{"formula": "hexagonal SiC", "sg": "#186", "case": "phosphorus on the carbon sublattice at the C core of a basal 30° Shockley partial, 4H polytype, Burgers vector 1/3⟨1-100⟩, line along ⟨11-20⟩, glide plane (0001), core structure: glide set, with its core atoms paired along the line, one defect per 12.3 Å of line", "xc": "HSE06 on r2SCAN geometries", "remark": "not checked against measurements", "most stable charge state at the dislocation core with the Fermi level at mid-gap [e]": 1, "stable q (bulk site, E_F − E_V = E_g/2) [e]": 1, "(+1/-1) transition level above the bulk valence band maximum for the defect at the dislocation core [eV]": 2.15}
{"formula": "interstitially incorporated Zn in amorphous Zr2Al2O7", "case": "Fermi level at mid-gap", "xc": "DD-PBE0 on r2SCAN geometries", "remark": "not checked against measurements; a learned potential made the glass", "ground-state charge state [e]": 2}
{"formula": "cubic Si", "sg": "#227", "case": "Si-site W at a full 60° dislocation, Burgers vector 1/2⟨110⟩, line along ⟨110⟩, glide plane (111), core structure: glide set, with a 5/7 ring and its core atoms paired along the line, one defect per 15.4 Å of line", "xc": "HSE06 on r2SCAN geometries", "remark": "not checked against measurements", "most stable charge state at the dislocation core with the Fermi level at mid-gap [e]": 0.00, "stable q (bulk site, E_F − E_V = E_g/2) [e]": 0.00, "(+1/0) transition level above the bulk valence band maximum for the defect at the dislocation core [eV]": 0.56, "charge transition level ε(0/-1) in the bulk, relative to the VBM [eV]": 1.11}
{"formula": "extra Mo atom in borophosphosilicate glass with 3 B and 2 P per 14 Si", "case": "Fermi level at mid-gap", "xc": "DD-PBE0 on r2SCAN geometries", "remark": "not checked against measurements; the glass is a bond-switching model; no lower charge was tried", "ground-state charge state [e]": 2}
{"formula": "interstitially incorporated Ti in amorphous LaAlO3", "case": "Fermi level at mid-gap", "xc": "r2SCAN+rVV10 on r2SCAN geometries", "remark": "not checked against measurements; a learned potential made the glass", "ground-state charge state [e]": 4}
{"formula": "extra Rb atom in porous OSG (SiCOH) with CH3:Si = 2:3", "case": "Fermi level at mid-gap", "xc": "r2SCAN", "remark": "not checked against measurements; the glass is a bond-switching model", "ground-state charge state [e]": 1}
{"formula": "interstitially incorporated Mo in amorphous SrTiO3", "case": "Fermi level at mid-gap", "xc": "HSE06 on r2SCAN geometries", "remark": "not checked against measurements; a learned potential made the glass", "ground-state charge state [e]": 4}
{"formula": "interstitially incorporated Rh in amorphous GeO2", "case": "Fermi level at mid-gap", "xc": "DD-PBE0 on r2SCAN geometries", "remark": "not checked against measurements; a learned potential made the glass; this method may prefer other sites", "ground-state charge state [e]": 1}
{"formula": "interstitial Zn impurity in a-Si:H with hydrogen concentration of 10 at.%", "case": "Fermi level at mid-gap", "xc": "r2SCAN+rVV10 on r2SCAN geometries", "remark": "not checked against measurements; a learned potential made the glass; no lower charge was tried", "ground-state charge state [e]": 0.00}
{"formula": "interstitially incorporated Co in amorphous Ta2O5", "case": "Fermi level at mid-gap", "xc": "r2SCAN+rVV10 on r2SCAN geometries", "remark": "not checked against measurements; a learned potential made the glass", "ground-state charge state [e]": 2}